Calculated properties

Task: estimate the PBEsol result for orthorhombic WZrMn2O8 (Cmmm) (remark: not the ground state).
Answer: Debye characteristic temperature from elastic data 506.8 K

Q: What does PET-OMat-S (machine-learned potential) give for orthorhombic Co4TaNbTi2Si4 (Pmm2)?
A: The Debye characteristic temperature from elastic data is 379.4 K.

Q: What does PBEsol give for tetragonal AgRbI2 (I-4m2)?
A: The Debye characteristic temperature from elastic data is 113.4 K.

Q: What does EAM (force field) give for hexagonal Ti5Ta (P6/mmm)?
A: The Debye characteristic temperature from elastic data is 286.6 K.

Q: What does r2SCAN give for monoclinic TiTa3C3Si (Cm)?
A: The Debye characteristic temperature from elastic data is 431.3 K.

Q: What does r2SCAN give for Rb4Cd2PbSn (Amm2)?
A: The Debye characteristic temperature from elastic data is 119.3 K.

Q: What does rigid-ion Morse (force field) give for monoclinic Si2GeO6 (C2)?
A: The Debye characteristic temperature from elastic data is 443.1 K.

Q: What does PET-OMAD-S+D3(BJ) (machine-learned potential) give for rhombohedral V2SrBa2O8 (R-3m)?
A: The Debye characteristic temperature from elastic data is 365.0 K.

Task: estimate the PET-OMAD-S (machine-learned potential) result for K2NbBr2I4 (C2/m).
Answer: Debye characteristic temperature from elastic data 112.8 K

Task: estimate the PBEsol result for Rb2YScS4 (P-3m1).
Answer: Debye characteristic temperature from elastic data 324.0 K

Task: estimate the PBEsol result for tetragonal ordered Ga0.2Al0.8N (I-4).
Answer: Debye characteristic temperature from elastic data 823.0 K

Task: estimate the MACE-MPA-0 (machine-learned potential) result for BaAg2SnTe3Se (P1).
Answer: Debye characteristic temperature from elastic data 133.1 K

Task: estimate the SevenNet-0 (machine-learned potential) result for monoclinic Sr2SO5 (C2).
Answer: Debye characteristic temperature from elastic data 290.0 K

Q: What does PBEsol give for orthorhombic Ru2LaGeN (Cmcm)?
A: The Debye characteristic temperature from elastic data is 374.1 K.

Q: What does PET-OMAD-S (machine-learned potential) give for triclinic OsW2Te4 (P-1)?
A: The Debye characteristic temperature from elastic data is 175.1 K.

Task: estimate the PBEsol result for monoclinic Mg3SSe2 (Cc).
Answer: Debye characteristic temperature from elastic data 269.1 K